Calculated properties

formula; case; method; remark; Ge 3d5/2 core-level binding energy (CLBE, from the surface's pre-adsorption vacuum level, aligned to one measured peak) [eV]; Ge 3d5/2 core-level shift with respect to the substrate line [eV]
Ge(100)-(2×1) with every dimer capped by one OH and one H, the OH groups aligned on one side of the row; "surface Ge atom (bonded to 3 Ge, and to C of the adsorbate; 1.5 Å below the adsorbate-free surface's top heavy atom) beside reacted ZnEt2 (split into C2H6OZn (with OH from the slab, on O) and C2H5 (on Ge)), coverage 0.78 per nm²"; HSE06 ΔSCF on r²SCAN+rVV10 geometries; "its lab check passed, but had no case like this; a 3p hole stands in for the 3d one; other products may be lower"; 34.03; 0.08
dimerized (100) surface of Si0.5Ge0.5 with (2×1) periodicity and one chlorine atom adsorbed on each dimer atom; "surface Ge atom (bonded to 2 Si and Ge, and to Si of the adsorbate; 1.9 Å below the adsorbate-free surface's top heavy atom) beside reacted Si2H6 (split into ClH3Si (with Cl from the slab, with no bond to the surface) and SiH3 (on Ge)), coverage 0.82 per nm²"; PBEsol ΔSCF on r²SCAN+rVV10 geometries; "its lab check passed, but had no case like this; one random arrangement of the alloy; a 3p hole stands in for the 3d one; other products may be lower"; 34.86; -0.10